Task: estimate the PBEsol on r2SCAN+rVV10 geometries result for rutile TiO₂ codoped with 1 Nd_Ti and 1 Ta_Ti per 16 f.u. (lowest arrangement found, stress-free, space group Cm, the ideal rutile cell's axes a ≤ b) (remark: not checked against measurements; the rutile cell is partly reconstructed; the rutile cell can't hold a distortion that may lower it).
Answer: avg. Ti Born effective charge (BEC, aa component) 6.07 e, ⟨Z*bb⟩ of Ti 6.07 e, average Born effective charge of Ti along the c axis 7.16 e, avg. Nd Born effective charge (BEC, aa component) 4.32 e, ⟨Z*bb⟩ of Nd 4.32 e and average Born effective charge of Nd along the c axis 4.99 e

Q: What does transition-state theory on rev-vdW-DF2//r2SCAN+rVV10 give for the reaction O-Zr(MeCp)2(OMe)* + H2O → O-Zr(MeCp)2(OH)* + MeOH (co-reactant's ligand exchange; following O-H* + Zr(MeCp)2Me(OMe) → O-Zr(MeCp)2(OMe)* + CH4; the grafted Zr is bonded to one O of the surface) on (101) face of α-cristobalite (SiO₂) bearing 4.9 single silanols (≡Si–OH) per square nanometre (1.63 nm² cell) (remark: r2SCAN+rVV10 missed its lab check on barriers; a higher saddle may lie on the way)?
A: The log10 of the reaction rate per free site (s⁻¹) from the gas phase at 1 Torr and 100 °C is -2.3, the log10 of the reaction rate per free site (s⁻¹) from the gas phase at 1 Torr and 200 °C is -1.5, the log10 of the reaction rate per free site (s⁻¹) from the gas phase at 1 Torr and 300 °C is -0.9, the log10 of the reaction rate per free site (s⁻¹) from the gas phase at 1 Torr and 400 °C is -0.5, the log10 k for the surface reaction of the adsorbed reactant (k in s⁻¹, 100 °C) is 2.4 and the log10 k for the surface reaction of the adsorbed reactant (k in s⁻¹, 200 °C) is 4.4.